Task: estimate the PBEsol result for HfVSiGe in Pmm2.
Answer: D(E) averaged from about 0.2 eV below to about 0.2 eV above EF 0.691 states/eV per atom

Q: What does LDA give for 1T-niobium(IV) selenide (-1% biaxial strain parallel to (0001))?
A: The D(E) averaged from about 0.2 eV below to about 0.2 eV above EF is 0.534 states/eV per atom and the average Fermi velocity is 5.325 10⁵ m/s.